Computed values

* tetragonal Ru4Ni3PtAl8 (#139): r²SCAN density 8.053 g/cm³, mean distance to the nearest neighbour 2.523 Å, lattice constant a 8.221 Å, lattice constant c 6.050 Å, mean distance from Pt to its 8 nearest neighbours 2.596 Å, mean distance from Ni to its 8 nearest neighbours 2.537 Å
* SiGe3O8 (Cc): r²SCAN density 4.054 g/cm³, mean distance to the nearest neighbour 1.683 Å, lattice constant a 7.355 Å, lattice constant b 13.01 Å, lattice constant c 7.302 Å, β of the conventional cell 118.7 °
* triclinic W3FeS4 (#2): r²SCAN density 8.955 g/cm³, mean distance to the nearest neighbour 2.411 Å, lattice constant a 6.496 Å, lattice constant b 6.523 Å, lattice constant c 6.531 Å, mean distance from W to its 9 nearest neighbours 2.575 Å
* tetragonal NbMo5Pt2 (#115): r²SCAN density 12.64 g/cm³, mean distance to the nearest neighbour 2.576 Å, lattice constant a 5.011 Å, lattice constant c 5.037 Å, mean distance from Mo to its 14 nearest neighbours 2.916 Å, mean distance from Nb to its 14 nearest neighbours 2.922 Å
* monoclinic In2AlGaSe3Te (#6): r2SCAN+D3(BJ) density 5.021 g/cm³, mean distance to the nearest neighbour 2.517 Å, lattice constant a 6.835 Å, lattice constant b 3.930 Å, lattice constant c 8.809 Å, β of the conventional cell 105.0 °
* tetragonal Mg3CdTa2Pd18 (#107): r²SCAN density 11.11 g/cm³, mean distance to the nearest neighbour 2.746 Å, lattice constant a 5.562 Å, lattice constant c 23.81 Å, mean distance from Mg to its 12 nearest neighbours 2.805 Å, mean distance from Cd to its 12 nearest neighbours 2.824 Å
* orthorhombic CdNbVO6 (#38): HSE06 density 3.480 g/cm³, mean distance to the nearest neighbour 1.815 Å, lattice constant a 5.296 Å, lattice constant b 5.817 Å, lattice constant c 10.91 Å, mean distance from V to its nearest neighbour 1.567 Å
* Ni2PdSn4 (P1): r²SCAN density 8.849 g/cm³, mean distance to the nearest neighbour 2.627 Å, lattice constant a 6.534 Å, lattice constant b 6.707 Å, lattice constant c 6.717 Å, mean distance from Ni to its 8 nearest neighbours 2.682 Å
* tetragonal Cd2SnPbP4 (#82): r²SCAN density 5.329 g/cm³, mean distance to the nearest neighbour 2.550 Å, lattice constant a 5.972 Å, lattice constant c 11.79 Å, mean distance from Sn to its 4 nearest neighbours 2.524 Å, mean distance from Pb to its 4 nearest neighbours 2.619 Å
* triclinic Mg4ZnSTe3Se (#1): r²SCAN density 3.797 g/cm³, mean distance to the nearest neighbour 2.536 Å, lattice constant a 6.132 Å, lattice constant b 7.440 Å, lattice constant c 7.544 Å, mean distance from Se to its 4 nearest neighbours 2.567 Å
* orthorhombic Ti6Mo2AlCo3 (#65): r²SCAN density 6.468 g/cm³, mean distance to the nearest neighbour 2.640 Å, lattice constant a 4.371 Å, lattice constant b 13.13 Å, lattice constant c 6.111 Å, mean distance from Al to its 8 nearest neighbours 2.703 Å
* orthorhombic Ti2NbTaCo4Si4 (#25): PBEsol density 7.670 g/cm³, mean distance to the nearest neighbour 2.495 Å, lattice constant a 3.398 Å, lattice constant b 3.745 Å, lattice constant c 12.21 Å, mean distance from Ti to its 12 nearest neighbours 2.607 Å
* TiBiO4 (Cmcm): r²SCAN density 6.702 g/cm³, mean distance to the nearest neighbour 2.023 Å, lattice constant a 3.782 Å, lattice constant b 15.21 Å, lattice constant c 5.529 Å, mean distance from Ti to its 6 nearest neighbours 1.966 Å
* monoclinic BaSrHfSe4 (#6): HSE06 density 5.253 g/cm³, mean distance to the nearest neighbour 2.686 Å, lattice constant a 7.382 Å, lattice constant b 7.281 Å, lattice constant c 8.909 Å, β of the conventional cell 108.2 °
* tetragonal Ti5Cu2Ni (#139): r²SCAN density 6.076 g/cm³, mean distance to the nearest neighbour 2.662 Å, lattice constant a 6.186 Å, lattice constant c 6.073 Å, mean distance from Ni to its 8 nearest neighbours 2.662 Å, mean distance from Cu to its 8 nearest neighbours 2.662 Å
* Hg3Zn3Se3STe2 (Cm): HSE06 density 6.637 g/cm³, mean distance to the nearest neighbour 2.525 Å, lattice constant a 15.74 Å, lattice constant b 4.280 Å, lattice constant c 10.20 Å, β of the conventional cell 105.6 °
* monoclinic Sc5SiSeS3 (#8): r²SCAN density 3.772 g/cm³, mean distance to the nearest neighbour 2.608 Å, lattice constant a 11.90 Å, lattice constant b 5.317 Å, lattice constant c 8.411 Å, β of the conventional cell 134.9 °
* SnC2Si5 (P-42m): r²SCAN density 3.798 g/cm³, mean distance to the nearest neighbour 2.078 Å, lattice constant a 4.487 Å, lattice constant c 6.147 Å, mean distance from C to its 4 nearest neighbours 1.892 Å
* orthorhombic InGa4N4Sb (#44): r²SCAN density 6.439 g/cm³, mean distance to the nearest neighbour 2.070 Å, lattice constant a 3.202 Å, lattice constant b 18.82 Å, lattice constant c 4.892 Å, mean distance from N to its 4 nearest neighbours 2.028 Å
* monoclinic Co2Pt3Mn4 (#12): PBEsol density 13.13 g/cm³, mean distance to the nearest neighbour 2.468 Å, lattice constant a 10.84 Å, lattice constant b 3.784 Å, lattice constant c 5.923 Å, β of the conventional cell 106.0 °
* monoclinic Fe2CuCo2Pt4 (#12): r²SCAN density 14.76 g/cm³, mean distance to the nearest neighbour 2.580 Å, lattice constant a 8.382 Å, lattice constant b 3.835 Å, lattice constant c 7.890 Å, β of the conventional cell 107.8 °
* Sb2Te3Se2 (Cm): rev-vdW-DF2 density 5.653 g/cm³, lattice constant b 4.037 Å
* orthorhombic Sc4BiTe2S (#47): r²SCAN density 5.849 g/cm³, mean distance to the nearest neighbour 2.797 Å, lattice constant a 4.033 Å, lattice constant b 5.786 Å, lattice constant c 8.225 Å, mean distance from S to its 6 nearest neighbours 2.737 Å
* monoclinic Ca4SO3Cl4 (#5): HSE06+D3 density 2.449 g/cm³, mean distance to the nearest neighbour 2.210 Å, lattice constant a 18.81 Å, lattice constant b 4.364 Å, lattice constant c 6.680 Å, β of the conventional cell 109.0 °
* monoclinic Sb2Te2Se3 (#12): rev-vdW-DF2 density 5.646 g/cm³, mean distance to the nearest neighbour 2.775 Å, mean distance from Te to its 2 nearest neighbours 2.885 Å
* La4Cu8As5P (C2): r²SCAN density 6.972 g/cm³, mean distance to the nearest neighbour 2.540 Å, lattice constant b 20.28 Å, lattice constant c 5.889 Å, β of the conventional cell 90.25 °
* cubic PuGa2 (#227): PBEsol density 11.47 g/cm³, mean distance to the nearest neighbour 2.853 Å, lattice constant a 7.630 Å, mean distance from Ga to its 6 nearest neighbours 2.698 Å; vs observed: PuGa2 (AlB2 type, P6/mmm): density 9.77 g/cm³ (X-ray)
* Cd3HgS4 (Pm-3m): r²SCAN density 6.724 g/cm³, mean distance to the nearest neighbour 2.740 Å, lattice constant a 5.479 Å, mean distance from Cd to its 6 nearest neighbours 2.740 Å, mean distance from Hg to its 6 nearest neighbours 2.740 Å
* orthorhombic La4Pt2Pd2As3P (#44): r²SCAN density 8.826 g/cm³, mean distance to the nearest neighbour 2.721 Å, lattice constant a 4.354 Å, lattice constant b 16.18 Å, lattice constant c 7.553 Å, mean distance from P to its 3 nearest neighbours 2.460 Å
* tetragonal TaNbPd12Zn2 (#139): r²SCAN density 11.71 g/cm³, mean distance to the nearest neighbour 2.748 Å, lattice constant a 5.542 Å, lattice constant c 15.52 Å, mean distance from Ta to its 12 nearest neighbours 2.750 Å, mean distance from Nb to its 12 nearest neighbours 2.754 Å
* monoclinic Al3BAs3P (#8): r²SCAN density 3.640 g/cm³, mean distance to the nearest neighbour 2.234 Å, lattice constant a 12.63 Å, lattice constant b 3.805 Å, lattice constant c 6.686 Å, β of the conventional cell 99.47 °
* orthorhombic Ca2SnS4 (#55): HSE06 density 3.401 g/cm³, mean distance to the nearest neighbour 2.618 Å, lattice constant a 7.078 Å, lattice constant b 11.44 Å, lattice constant c 3.945 Å, mean distance from S to its nearest neighbour 2.556 Å; vs observed: Ca2SnS4 (orthorhombic, Pnma): density 2.9256 g/cm³ (calculated from X-ray cell)